Calculated properties

| Formula | System | Method | Remark | Shortest distance from the molecule's O to an inhibitor's H [Å] | Height of the precursor's Ru above the undisturbed layer's top heavy atom [Å] | Net Bader charge of the adsorbed molecule [e] |
|---|---|---|---|---|---|---|
| bare (100) face of TiN | tricarbonyl(trimethylenemethane)ruthenium adsorbed on a full inhibitor layer of butylsilane (bound by SiH3(nBu) → SiC4H11* + ½ H2; 5.6 per nm²), 1.78 nm² supercell | r2SCAN+rVV10 | its electronic state is in doubt | 2.54 | 3.9 | -0.02 |